Computed values

Calculations on ZnGeO2 (space group Cmc21) (on the lattice of SnGeO2) with DFT (PBE) yield a me* of 0.74 m_0.
Calculations on Ge3Hf3N8 (space group Pm) with PBE+rVV10L yield a me* of 0.40 m_0.